DFT results

W5Mo3 in Pmm2, neutral O interstitial, 32-atom cell, W-rich
functional: DFT-r2SCAN
E_f: 0.05 eV

Zr3RhCu2Al3 intermetallic in P31m, neutral Al vacancy, 27 atoms per supercell, pure elements as reference
functional: PET-OMAD-S (machine-learned potential)
E_f: 2.78 eV

potassium indium tungstate in P-3m1, neutral O interstitial, 36 atoms per supercell, pure elements as reference
functional: DFT-PBEsol
E_f: 0.84 eV

MoCo3 intermetallic in I4/mmm, neutral Co antisite on the Mo site, 32-atom supercell, Mo-rich conditions
functional: SOGGA
remark: doubtful: it includes the strain energy of another functional's geometry
E_f: 0.97 eV

barium rhodium bismuth oxide (BaRhBiO6) in P312, neutral Bi interstitial, 27 atoms per supercell, pure elements as reference
functional: r2SCAN+rVV10
E_f: -1.89 eV

IrSn4 intermetallic in C2/m, neutral Sn vacancy, 30-atom supercell, Ir-rich conditions
functional: DFT-HSE06
remark: doubtful: it includes the strain energy of another functional's geometry
E_f: 1.15 eV

Cd5B3O9Cl in Cm, neutral B vacancy (site 1 of 2), 36 atoms per supercell, pure elements as reference
functional: DFT-HSE06
remark: doubtful: it includes the strain energy of another functional's geometry
E_f: 10.68 eV

TaAu4 intermetallic in C2/m, neutral Au antisite on the Ta site, 30-atom supercell, Au-rich conditions
functional: DFT-r2SCAN
E_f: -0.45 eV